First-principles data

Calculations on monoclinic Ba2BiTaO6 (uniaxial ε_[010] = -4.5%, ε⊥ = 0) with GLLB-SC (remark: doubtful) yield a hole effective mass (harmonic mean over directions) of 0.474 mₑ.
Calculations on Sn4H8N2S2 in C2/c, No. 15 with optB88-vdW yield a hole effective mass (harmonic mean over directions) of 2.698 mₑ.
With r2SCAN+D3(BJ), we obtain for cyclododecasulfur (sulphur) a hole effective mass (harmonic mean over directions) of 1.134 mₑ.
Calculations on SrSbS4 in P-1 with DFT (r2SCAN) yield a hole effective mass (harmonic mean over directions) of 0.998 mₑ.